Simulation summary

Crystal & Space group & Method & Result \\
\hline
YRhGa3Ge & I4/mmm & DFT (r2SCAN) & bulk resistivity times mean free path, ρ0λ 17.3 10⁻¹⁶ Ω m²; (ρλ)_min (best transport axis) 16.1 10⁻¹⁶ Ω m²; ρ × λ (worst-case axis) 20.3 10⁻¹⁶ Ω m²; charge-current spin polarization Pj (majority spin positive) 0.00 % \\
PtGeSe & Pca2₁ & r²SCAN+rVV10 & κ_lat along the a axis at room temperature from the phonon Boltzmann equation in r2SCAN 17.54 W/m·K; lattice thermal conductivity along the b axis at room temperature (BTE, r2SCAN) 14.14 W/m·K; κph ∥ c (300 K, BTE, r2SCAN) 19.24 W/m·K; phonon MFP at 50% of cumulative κL at room temperature from the Boltzmann transport equation with r2SCAN 135.3 nm; isotopically pure average lattice thermal conductivity at room temperature (r2SCAN, BTE) 17.52 W/m·K; relative weight of four-phonon processes in the scattering of heat-conducting phonons at room temperature (r2SCAN Boltzmann transport) 2.0 % \\
Cu₂Ni₃Se₈ & C2/m & DFT (r2SCAN) & modulus of rigidity 25 GPa; Young modulus 67 GPa \\
Zn2Sn2Sb3P & C2 & r²SCAN+rVV10 & κ_lat along the a axis at room temperature from the phonon Boltzmann equation in r2SCAN 10.18 W/m·K; lattice thermal conductivity along the b axis at room temperature (BTE, r2SCAN) 10.95 W/m·K; κph ∥ c (300 K, BTE, r2SCAN) 10.40 W/m·K; phonon MFP at 50% of cumulative κL at room temperature from the Boltzmann transport equation with r2SCAN 183.9 nm; isotopically pure average lattice thermal conductivity at room temperature (r2SCAN, BTE) 10.83 W/m·K; relative weight of four-phonon processes in the scattering of heat-conducting phonons at room temperature (r2SCAN Boltzmann transport) 12.5 % \\